{"formula": "Ga2ZnIr2Co2Fe", "sg": "P4mm", "case": "m/n superlattice, m = 1, n = 1", "xc": "PBEsol", "elastic Debye temperature [K]": 403.8}
{"formula": "Pt2CoFe3", "sg": "P2/m", "xc": "EAM (force field)", "elastic Debye temperature [K]": 263.8}
{"formula": "ordered TiPdSi0.5Ge0.5", "sg": "P2_1/m", "case": "m/n superlattice, m = 2, n = 2", "xc": "PBEsol", "elastic Debye temperature [K]": 454.6}
{"formula": "Mg2SiAl2", "sg": "P2/m", "xc": "PET-OMAD-S (machine-learned potential)", "elastic Debye temperature [K]": 367.6}